First-principles data

[HSE06-D3(BJ)//r²SCAN+rVV10] BaF2 surface with (111) orientation, reaction BaCl* + F* → Ba vacancy + BaFCl(g) at a top Ba atom (originally bonded to 7 F), cell area 1.48 nm² (remark: not checked against measurements): energy cost of releasing the etch product from the surface into the gas phase = 5.97 eV
[rev-vdW-DF2//r²SCAN+rVV10] (2×1)-reconstructed Si(100) surface with each dimer atom capped by a single H, etch step (*Si)2(*SiH)Si• + CHF3(g) → (*Si)2(*SiH)SiF + CHF2(g) (the dangling bond taking F from CHF3), in-plane cell area of 1.18 nm² (remark: not checked against measurements): adsorption energy of the pre-reaction complex (negative if exothermic) = -0.18 eV, overall reaction energy (isolated reactants to isolated products) = -0.29 eV, energy of the adsorbed products relative to the separated reactants = -0.45 eV, desorption energy E_des of the volatile product = 0.17 eV
[r²SCAN with a full core hole] amorphous InGaO_x (In/Ga = 1/1), O atom (neighbours Ga at 2.00 Å (which has 4 O), In at 2.15 Å (5 O), In at 2.24 Å (6 O), In at 2.39 Å (6 O); 2.19 Å from the defect) at an O vacancy (charge +2; the missing O was bonded to 1 In and 3 Ga; nearest metals Ga at 2.2 Å, Ga at 2.3 Å, Ga at 2.3 Å, In at 2.7 Å and Ga at 3.0 Å) (remark: such values missed their lab check; a learned potential made the glass): defect-induced shift of the same atom's O K-edge onset = 0.22 eV, shift in the center of gravity of the O K-edge absorption relative to the same atom without the defect = 0.02 eV
[LAK with a full core hole on r²SCAN geometries] amorphous In2O3, O atom (neighbours In at 2.07 Å (which has 5 O), In at 2.08 Å (5 O), In at 2.11 Å (4 O)), defect-free, quenched sample 7, 1 eV broadening, energy scale calibrated to ZnO's measured peak (remark: such values missed their lab check; a learned potential made the glass): oxygen K-edge XAS onset (0.25 Mb cross-section threshold) = 531.23 eV, centroid energy of the O K-edge absorption spectrum between 528 and 548 eV = 538.53 eV, O K-edge XAS peak position (1st of 4 peaks) = 533.2 eV, position of the 2nd of 4 oxygen K-edge absorption peaks = 536.0 eV, oxygen K-edge NEXAFS peak position (3rd peak out of 4) = 540.1 eV, 4th peak energy in O K-XANES (of 4 peaks) = 545.7 eV
[ωB97X-D3(BJ)] gaseous W(CO)4(NMe3)⁻, doublet, anion of: tetracarbonyl(trimethylamine)tungsten: maximum Hirshfeld spin population on a single CO ligand = 0.29, Hirshfeld spin population summed over the Me3N ligand = 0.08
[DFT-HSE06] ZB GaAs, complex of an O substitutional on As and a N substitutional on As, charge 0, spin 1/2, about Cs symmetry, nucleus: N with 4 Ga at 2.03 to 2.07 Å, part of the defect, 2.07 Å from the atom with the most spin (remark: this charge is never the stable one): integrated p spin density inside the atomic PAW sphere = 0.052 electrons
[G0W0@ωB97X-D3(BJ)//ωB97X-D3(BJ)] gaseous Si(nPr)Cl3, name: trichloro(propyl)silane: BE of occupied level 7 (levels counted from the highest, degeneracies grouped) = 13.2 eV, BE of occupied level 8 (levels counted from the highest, degeneracies grouped) = 14.0 eV, BE of occupied level 9 (levels counted from the highest, degeneracies grouped) = 14.2 eV, BE of occupied level 10 (levels counted from the highest, degeneracies grouped) = 14.8 eV, BE of occupied level 11 (levels counted from the highest, degeneracies grouped) = 15.2 eV, BE of occupied level 12 (levels counted from the highest, degeneracies grouped) = 16.5 eV
[rev-vdW-DF2] adsorbed SiH3SiH2 on Si-terminated TaSi2(10-12) carrying 17.7 pre-adsorbed Ta per nm², A = 1.53 nm² (remark: the surface itself rearranges; a bond is so stretched that an adsorbate may be little more than its pieces; the layer has a lower arrangement that the search missed): q_Bader(ads) = -1.56 e, work function shift upon adsorption = 0.09 eV, wavenumber of the stiffest harmonic adsorbate mode = 2070 cm-1